Calculated properties

SnHfCa3O7 (No. 107) / GW (G₀W₀@HSE06) / calculated smallest direct gap 5.836 eV
Zn3Cd3S2Se4 (No. 8) / vdW-DF3-opt2 / calculated smallest direct gap 0.774 eV
AlZnRhIr (No. 216) / mTASK (remark: doubtful) / density of states within about 0.4 eV of the Fermi level 0.261 states/eV per atom
Ni4MnPtFe2 (No. 123) / PBEsol / elastic constant C11 260.8 GPa / elastic constant C12 170.1 GPa / elastic constant C13 161.6 GPa / elastic constant C33 308.6 GPa / elastic constant C44 137.5 GPa / Poisson's ratio (Hill average) 0.294
Ga4AlSb5 (Cm) / LDA (remark: doubtful: the gap is so narrow that the bands may be inverted) / hole mass (harmonic mean over directions) 0.048 m_e
AlSeCl (No. 59) / rev-vdW-DF2 / onset of strong absorption (10 per μm) 3.232 eV / reflectance at 589 nm 20.75 % / refractive index at 589 nm 2.673 / extinction coefficient at 589 nm 0.036 / refractive index at 193 nm 2.349 / extinction coefficient at 193 nm 1.392
SnGa2Pd3Sr3 (No. 38) / PBEsol / density of states within about 0.4 eV of the Fermi level 0.493 states/eV per atom
zincblende vanadium monosulfide / optPBE-vdW (remark: doubtful: it includes the strain energy of another functional's geometry) / formation energy -0.7 eV per atom [measured: VS (B8, P63/mmc): formation enthalpy = -188 kJ/mol (298 K)]
GaIn6P2Sb5 (No. 160), under 6 GPa / r²SCAN / lattice constant a 4.314 Å / lattice constant c 74.68 Å / density 5.915 g/cm³ / mean distance to the nearest neighbour 2.609 Å / shortest distance from Sb to its first shell of neighbours 2.700 Å / longest distance from Sb to its first shell of neighbours 2.748 Å
GaMgSbS (No. 160) / LDA / hole mass (harmonic mean over directions) 0.129 m_e
AlAsO4 (aluminium arsenate) (No. 20) / HSE06 / lattice constant a 7.312 Å / lattice constant b 7.322 Å / lattice constant c 7.266 Å / density 2.833 g/cm³ / mean distance to the nearest neighbour 1.686 Å / shortest distance from O to its first shell of neighbours 1.674 Å [measured: AlAsO4 (trigonal, P3121): density = 3.25 g/cm³ (298 K)]
TiHfSi2C4 (No. 156) / r²SCAN-L / formation energy -0.2 eV per atom
CuScOS (No. 166) / PBEsol / lowest optical phonon at the zone centre (negative if imaginary) 105.7 cm⁻¹
Zr3TiC2Ga2 (No. 156), lattice fixed to that of Zr3TiC2Sn2 / r²SCAN / density of states within about 0.2 eV of the Fermi level 0.319 states/eV per atom / shear modulus (Hill average) 82.92 GPa / Young's modulus (Hill average) 195.0 GPa / elastic constant C11 241.1 GPa / elastic constant C12 46.49 GPa / elastic constant C13 37.88 GPa
SnGeSi4 (No. 8) / PET-OMAD-S (machine-learned potential) (remark: without LO-TO splitting) / highest zone-center phonon frequency 488 cm⁻¹
La2Pd3CuGa4 (P-4m2) / r²SCAN / lattice constant a 4.406 Å / lattice constant c 9.979 Å / density 8.053 g/cm³ / mean distance to the nearest neighbour 2.673 Å / shortest distance from Cu to its first shell of neighbours 2.514 Å / longest distance from Cu to its first shell of neighbours 2.514 Å
NbTaRb2O6 (No. 44) / HSE06 / lattice constant a 5.809 Å / lattice constant b 7.967 Å / lattice constant c 5.842 Å / density 6.643 g/cm³ / mean distance to the nearest neighbour 2.079 Å / shortest distance from O to its first shell of neighbours 1.856 Å
La4PTe2Se (No. 10) / MACE-MPA-0 (machine-learned potential) / shear modulus (Hill average) 32.19 GPa / Young's modulus (Hill average) 81.47 GPa / Poisson's ratio (Hill average) 0.265 / longitudinal speed of sound in a polycrystal 4.042 km/s / transverse speed of sound in a polycrystal 2.284 km/s / elastic Debye temperature 240.8 K
CuAuLa2 (No. 26) / TM / calculated band gap 0.0 eV
AlCuCoRu (No. 99), sheared by +4.5% between the [001] and [110] axes / vdW-DF / density of states within about 0.2 eV of the Fermi level 1.232 states/eV per atom / mean Fermi velocity 2.530 10⁵ m/s / spin polarisation near the Fermi level -35.61 % / largest spin moment on one atom 0.911 μB
Mo2W3Ta3 (No. 35) / MACE-MPA-0 (machine-learned potential) / volume 17 Å³ per atom
AlSb (Pa-3) / PBEsol / bulk modulus 54 GPa [measured: AlSb (F-43m): bulk modulus = 58.17 GPa]
Zn3Pb2S2Se3 (No. 44) / TASK (remark: doubtful) / hole mass (harmonic mean over directions) 0.658 m_e
TaZrSe4 (No. 164) / r²SCAN+D3(BJ) / density 6.880 g/cm³ / mean distance to the nearest neighbour 2.640 Å / lattice constant a 3.637 Å / lattice constant c 12.39 Å / mean distance from the Zr site to its 6 nearest neighbours 2.661 Å